DFT results

PBEsol+DMFT run on Mo2P3 (Amm2) finished: maximum dynamically screened moment of a d shell in the paramagnetic state = 0.051 Bohr magnetons, instantaneous d-shell moment (maximum over sites) = 1.729 Bohr magnetons, quasiparticle mass enhancement = 1.084
PBEsol+DMFT run on Hf3Mn2Ir (P4/mmm) finished: maximum dynamically screened moment of a d shell in the paramagnetic state = 0.445 Bohr magnetons, instantaneous d-shell moment (maximum over sites) = 1.870 Bohr magnetons
PBEsol+DMFT run on NbRhNi₄ (#216) finished: maximum dynamically screened moment of a d shell in the paramagnetic state = 0.153 Bohr magnetons, instantaneous d-shell moment (maximum over sites) = 1.747 Bohr magnetons
PBEsol+DMFT run on antiperovskite Co₃PdN, neutral V_N, calculated in a cell of 40 atoms finished: maximum dynamically screened moment of a d shell in the paramagnetic state = 1.358 Bohr magnetons, instantaneous d-shell moment (maximum over sites) = 1.822 Bohr magnetons
PBEsol+DMFT run on TiPt₂Al (#123) finished: maximum dynamically screened moment of a d shell in the paramagnetic state = 0.252 Bohr magnetons, instantaneous d-shell moment (maximum over sites) = 1.641 Bohr magnetons, quasiparticle mass enhancement = 1.172
PBEsol+DMFT run on Mn₂CoAl (#216) finished: maximum dynamically screened moment of a d shell in the paramagnetic state = 3.171 Bohr magnetons, instantaneous d-shell moment (maximum over sites) = 3.424 Bohr magnetons
PBEsol+DMFT run on Ni3InSnS2 (R-3m), neutral Sn-on-In antisite, 28-atom cell finished: maximum dynamically screened moment of a d shell in the paramagnetic state = 0.069 Bohr magnetons, instantaneous d-shell moment (maximum over sites) = 0.982 Bohr magnetons
PBEsol+DMFT run on Cs₂AgCuCl₆ (#139) finished: maximum dynamically screened moment of a d shell in the paramagnetic state = 0.008 Bohr magnetons, instantaneous d-shell moment (maximum over sites) = 0.312 Bohr magnetons, quasiparticle mass enhancement = 1.001
PBEsol+DMFT run on Pd₃NiGa₄ (#146) finished: maximum dynamically screened moment of a d shell in the paramagnetic state = 0.049 Bohr magnetons, instantaneous d-shell moment (maximum over sites) = 0.980 Bohr magnetons
PBEsol+DMFT run on TmFe₄Si₂ (#136), (100) surface, thickness t = 6.9 Å finished: maximum dynamically screened moment of a d shell in the paramagnetic state = 1.629 Bohr magnetons, instantaneous d-shell moment (maximum over sites) = 2.263 Bohr magnetons, quasiparticle mass enhancement = 2.704
PBEsol+DMFT run on Ti₂Cr₂GaS₈ (#44), neutral V_Ti, calculated in a cell of 26 atoms finished: maximum dynamically screened moment of a d shell in the paramagnetic state = 3.020 Bohr magnetons, instantaneous d-shell moment (maximum over sites) = 3.264 Bohr magnetons
PBEsol+DMFT run on CaNi₂P₄ (#70), (010) surface, thickness t = 4.6 Å finished: maximum dynamically screened moment of a d shell in the paramagnetic state = 0.044 Bohr magnetons, instantaneous d-shell moment (maximum over sites) = 0.943 Bohr magnetons, quasiparticle mass enhancement = 1.121
PBEsol+DMFT run on BaMnCoP₂ (#119), (100) surface, thickness t = 5.7 Å finished: maximum dynamically screened moment of a d shell in the paramagnetic state = 3.258 Bohr magnetons, instantaneous d-shell moment (maximum over sites) = 3.456 Bohr magnetons
PBEsol+DMFT run on wurtzite-stannite Cu₂ZnGeS₄ (#31), Co_Cu, Co doping level: 25% finished: maximum dynamically screened moment of a d shell in the paramagnetic state = 1.895 Bohr magnetons, instantaneous d-shell moment (maximum over sites) = 1.970 Bohr magnetons
PBEsol+DMFT run on HfFe₅B₂ (#71) finished: maximum dynamically screened moment of a d shell in the paramagnetic state = 1.452 Bohr magnetons, instantaneous d-shell moment (maximum over sites) = 2.161 Bohr magnetons
PBEsol+DMFT run on Hf2ZrVSe8 (P2/m) finished: maximum dynamically screened moment of a d shell in the paramagnetic state = 1.301 Bohr magnetons, instantaneous d-shell moment (maximum over sites) = 2.075 Bohr magnetons
PBEsol+DMFT run on RhCo3 (P63/mmc), neutral C interstitial, 24-atom cell finished: maximum dynamically screened moment of a d shell in the paramagnetic state = 0.804 Bohr magnetons, instantaneous d-shell moment (maximum over sites) = 1.656 Bohr magnetons
PBEsol+DMFT run on VCr₂AlB₄ (#47) finished: maximum dynamically screened moment of a d shell in the paramagnetic state = 0.230 Bohr magnetons, instantaneous d-shell moment (maximum over sites) = 1.885 Bohr magnetons
PBEsol+DMFT run on wolframite-type ScNbO₄ (#13), Mn_Nb, 1/4 substitution finished: maximum dynamically screened moment of a d shell in the paramagnetic state = 2.272 Bohr magnetons, instantaneous d-shell moment (maximum over sites) = 2.658 Bohr magnetons
PBEsol+DMFT run on RhAl5 (I4/mcm) finished: maximum dynamically screened moment of a d shell in the paramagnetic state = 0.000 Bohr magnetons, instantaneous d-shell moment (maximum over sites) = 1.110 Bohr magnetons
PBEsol+DMFT run on Co₃NiSe₈ (#12) finished: maximum dynamically screened moment of a d shell in the paramagnetic state = 0.106 Bohr magnetons, instantaneous d-shell moment (maximum over sites) = 1.360 Bohr magnetons, quasiparticle mass enhancement = 1.129
PBEsol+DMFT run on Ag₂Cr₃TaS₈ (#166), neutral V_Cr, calculated in a cell of 28 atoms finished: maximum dynamically screened moment of a d shell in the paramagnetic state = 3.142 Bohr magnetons, instantaneous d-shell moment (maximum over sites) = 3.362 Bohr magnetons
PBEsol+DMFT run on WFePt₂ (#139), (100) surface, thickness t = 5.7 Å finished: maximum dynamically screened moment of a d shell in the paramagnetic state = 2.648 Bohr magnetons, instantaneous d-shell moment (maximum over sites) = 2.812 Bohr magnetons
PBEsol+DMFT run on RuRh2Co (P4/mmm) finished: maximum dynamically screened moment of a d shell in the paramagnetic state = 0.861 Bohr magnetons, instantaneous d-shell moment (maximum over sites) = 1.682 Bohr magnetons, quasiparticle mass enhancement = 1.753
PBEsol+DMFT run on Fe₈Co₂Pd₄CuNi (#139) finished: maximum dynamically screened moment of a d shell in the paramagnetic state = 2.362 Bohr magnetons, instantaneous d-shell moment (maximum over sites) = 2.663 Bohr magnetons
PBEsol+DMFT run on MoCu (#123), (101) surface, thickness t = 8.7 Å finished: maximum dynamically screened moment of a d shell in the paramagnetic state = 0.161 Bohr magnetons, instantaneous d-shell moment (maximum over sites) = 1.832 Bohr magnetons, quasiparticle mass enhancement = 1.121
PBEsol+DMFT run on Pt₄PdCu₇ (#164) finished: maximum dynamically screened moment of a d shell in the paramagnetic state = 0.012 Bohr magnetons, instantaneous d-shell moment (maximum over sites) = 0.615 Bohr magnetons
PBEsol+DMFT run on Ti₂VO₆ (#58), (001) surface, thickness t = 12.4 Å finished: maximum dynamically screened moment of a d shell in the paramagnetic state = 0.970 Bohr magnetons, instantaneous d-shell moment (maximum over sites) = 1.560 Bohr magnetons
PBEsol+DMFT run on Y₂RuF₂ (#139), (101) surface, thickness t = 13.5 Å finished: maximum dynamically screened moment of a d shell in the paramagnetic state = 0.068 Bohr magnetons, instantaneous d-shell moment (maximum over sites) = 1.396 Bohr magnetons, quasiparticle mass enhancement = 1.061
PBEsol+DMFT run on 2H-BaNiO₃ (#194), As_Ni, 1/6 substitution finished: maximum dynamically screened moment of a d shell in the paramagnetic state = 0.524 Bohr magnetons, instantaneous d-shell moment (maximum over sites) = 1.236 Bohr magnetons
PBEsol+DMFT run on TiMoCN (#186) finished: maximum dynamically screened moment of a d shell in the paramagnetic state = 0.213 Bohr magnetons, instantaneous d-shell moment (maximum over sites) = 1.732 Bohr magnetons
PBEsol+DMFT run on epsilon′-FeH, Co_Fe (site 1 of 2), Co doping level: 25% finished: maximum dynamically screened moment of a d shell in the paramagnetic state = 1.631 Bohr magnetons, instantaneous d-shell moment (maximum over sites) = 2.255 Bohr magnetons